DFT results

When AgPtCl2F4 (C2/m) is calculated with r2SCAN (remark: has imaginary modes), the largest imaginary phonon frequency is -20 cm^-1.
We ran r2SCAN on Ba3HfNb4O15 (P4bm) (remark: has imaginary modes) and found that its largest imaginary phonon frequency is -35 cm^-1 and its phonon cutoff frequency is 895 cm^-1.
We ran r2SCAN on BaSi2O2N2 (Cmc21) (remark: has imaginary modes) and found that its largest imaginary phonon frequency is -15 cm^-1, its phonon cutoff frequency is 1092 cm^-1 and its ωLO,max at Γ is 1087 cm^-1.
When ZrTeS4 (Pmn21) is calculated with r²SCAN+rVV10 (remark: has imaginary modes), the largest imaginary phonon frequency is -51 cm^-1 and the phonon cutoff frequency is 329 cm^-1.
We ran r²SCAN+rVV10 on Sr3GeO (Imma) (remark: has imaginary modes) and found that its largest imaginary phonon frequency is -24 cm^-1, its phonon cutoff frequency is 379 cm^-1 and its ωLO,max at Γ is 360 cm^-1.
When LaBi5O9 (Cm) is calculated with r²SCAN+rVV10 (remark: has imaginary modes), the largest imaginary phonon frequency is -68 cm^-1, the phonon cutoff frequency is 630 cm^-1 and the ωLO,max at Γ is 629 cm^-1.
We ran r²SCAN+rVV10 on BiRuO5 (P1) (remark: has imaginary modes) and found that its largest imaginary phonon frequency is -21 cm^-1.
We ran r²SCAN+rVV10 on MnGeAsO (P4/nmm) (remark: has imaginary modes) and found that its largest imaginary phonon frequency is -210 cm^-1 and its phonon cutoff frequency is 494 cm^-1.
We ran r2SCAN on Ti3SiN4 (Pm-3m) (remark: has imaginary modes) and found that its largest imaginary phonon frequency is -435 cm^-1 and its phonon cutoff frequency is 627 cm^-1.
We ran r2SCAN on MgZnRhO4 (Imma) (remark: has imaginary modes) and found that its largest imaginary phonon frequency is -312 cm^-1.
We ran r2SCAN on Cs3PtH5 (P4/mbm) (remark: has imaginary modes) and found that its largest imaginary phonon frequency is -11 cm^-1 and its phonon cutoff frequency is 2079 cm^-1.
We ran r2SCAN on Sr2ZnTeO6 (C2/m) (remark: has imaginary modes) and found that its largest imaginary phonon frequency is -45 cm^-1, its phonon cutoff frequency is 756 cm^-1 and its ωLO,max at Γ is 738 cm^-1.